Simulation summary

compound  case  method  remark  K_VRH [GPa]  polycrystalline shear modulus in the Hill approximation [GPa]
monoclinic (P21/c) HfO2 with Al on 6.25% of the cation sites, Si on 3.12% of the cation sites and compensating vacancies on 1.56% of the O sites  stress-free, one quasi-random Hf29Al2SiO63 cell  r2SCAN+rVV10  not checked against measurements  209  91
Ba-doped polar orthorhombic ZrO₂ (Pca2₁) with Ba on 9.38% of cation sites and charge-compensating vacancies on 4.69% of O sites  stress-free, one quasi-random Zr29Ba3O61 cell  LDA  not checked against measurements; the polar phase is strongly distorted  175  68
Zn-doped polar orthorhombic HfO₂ (Pca2₁) with Zn on 9.38% of cation sites and charge-compensating vacancies on 4.69% of O sites  stress-free, one quasi-random Hf29Zn3O61 cell  r2SCAN+rVV10  not checked against measurements  205  92
Fe-doped polar orthorhombic Hf₀.₅Zr₀.₅O₂ (Pca2₁) with Fe on 18.8% of cation sites and charge-compensating vacancies on 4.69% of O sites  stress-free, one quasi-random Hf13Zr13Fe6O61 cell  PBEsol  not checked against measurements; the gap is narrow, which makes responses unsure; an electronic state is unsure  184  80